First-principles data

Q: What does PBEsol give for tetragonal Ni₃Pt₂Mn [P4/mmm, no. 123]?
A: The ρ_calc is 13.80 g/cm^3, the ⟨dNN⟩ is 2.541 Å, the cell length a is 2.680 Å, the unit cell dimension c is 10.40 Å and the mean distance between the Ni site and its first-shell neighbors is 2.639 Å.

Task: estimate the PET-MAD-S 1.6 (machine-learned potential) result for tetragonal Cd₂ZnTe₃ [I4̄m2, no. 119].
Answer: average volume per atom 33 Å3/atom

Task: estimate the r2SCAN result for orthorhombic YGa₂N₃ [Immm, no. 71].
Answer: average volume per atom 11 Å3/atom

Task: estimate the PBEsol result for rhombohedral ScCdInO₄ [R3m, no. 160] (remark: without LO-TO splitting).
Answer: highest optical phonon frequency at Γ 575 cm-1

Q: What does PBE give for trigonal In₂GaAl₅N₈ [P3m1, no. 156] (+1.6% biaxial strain in the (0001) plane, other dimensions held)?
A: The effective mass of electrons is 0.21 m_0.

Q: What does r2SCAN give for Se [C2/m] (remark: doubtful: the k-mesh, or the interpolation on it, may be too coarse)?
A: The electronic density of states near the Fermi level (within about 0.2 eV) is 0.115 states/eV per atom and the Fermi-surface average of vF is 5.897 10⁵ m/s.

Q: What does SevenNet-0 (machine-learned potential) give for W2GeSi3 [C2/m] (+0.5% uniaxial strain along [100])?
A: The E_strained − E_unstrained is 0.181 meV/atom and the uniaxial stress σ (positive in tension) is 0.886 GPa.

Q: What does rVV10 give for trigonal SnGeO₄ [P3̄m1, no. 164] (-1% biaxial strain in the (0001) plane)?
A: The relative change in the (0001) interplanar spacing is 0.816 %.